Calculations on Cd3SnPb2As3Sb3 (Cm) with PBEsol yield a mean atomic volume of 32 Å³ per atom.

With PBEsol+D3, we obtain for the (100) surface of Mg2CdZn2Se5 (I-4m2) (6.2 Å film) a calculated band-gap energy of 2.0 eV.